Calculated properties

When HgTiTe2 [P-3m1] is calculated with r2SCAN meta-GGA, the magnetic moment is 0.00 μ_B/atom. We ran r2SCAN+rVV10 on Cs₂ScInI₆ [Fm-3m, No. 225] and found that its magnetic moment is 0.00 μ_B/atom. We ran DFT (PBE) on Gd₉C₂O₆Cl₂ [R-3m, No. 166] and found that its magnetic moment is 0.00 μ_B/atom. We ran HSEsol on Cs2PtSb2 [Cmcm] and found that its magnetic moment is 0.00 μ_B/atom. When LiMgAuSn [F-43m] is calculated with r2SCAN meta-GGA, the magnetic moment is 0.00 μ_B/atom. When CuBrCl8 [P-1] is calculated with DFT (PBE), the magnetic moment is 0.00 μ_B/atom. We ran r2SCAN meta-GGA on NaPuF₄ [P-6, No. 174] (remark: the magnetic order is undecided) and found that its magnetic moment is 0.28 μ_B/atom. We ran DFT (PBE) on Tl₂TeI₆ [P2₁/c, No. 14] and found that its magnetic moment is 0.00 μ_B/atom. We ran r2SCAN+U on MnF3 [P312] (remark: the magnetic order is undecided) and found that its magnetic moment is 1.00 μ_B/atom. We ran r2SCAN meta-GGA on LiYCo₄ [F-43m, No. 216] and found that its magnetic moment is 0.97 μ_B/atom. We ran r2SCAN+rVV10 on Cs₂TiNbSe₆ [Cm, No. 8] and found that its magnetic moment is 0.00 μ_B/atom. When AlCr5S8 [F-43m] is calculated with r2SCAN meta-GGA, the magnetic moment is 1.21 μ_B/atom. When CuS₄ [P2, No. 3] is calculated with DFT (PBE), the magnetic moment is 0.00 μ_B/atom. When NaLuF₄ [P3, No. 143] is calculated with HSE06 hybrid DFT, the magnetic moment is 0.00 μ_B/atom. We ran r2SCAN meta-GGA on GdPt₂B [P6₂22, No. 180] and found that its magnetic moment is 1.78 μ_B/atom. We ran r2SCAN meta-GGA on KCeS2 [R-3m] and found that its magnetic moment is 0.25 μ_B/atom.